Calculated properties

InNi2Sc2, (100)-oriented film, about 7 Å thick (on the ordered crystal's own axes), with Cu for the outermost Ni
functional: DFT-PBEsol
electron work function: 3.62 eV

Al3Ru2 (I4/mmm), Cu substituting for Ru, 1 in 10
functional: DFT (r2SCAN)
lattice parameter along the a axis: 3.067 Å
lattice constant c: 14.37 Å
average of the 14 shortest interatomic distances from the doping site: 2.790 Å
ΔV_atom/V_atom: 0.045 %

Ag3Cu2LiP2S8 (C2)
functional: DFT (r2SCAN)
formation energy from the elements: -0.45 eV per atom

MoS4Ta (Pc)
functional: DFT (LDA)
near-Fermi-level density of states (DOS, window half-width ≈ 0.4 eV): 0.463 states/eV per atom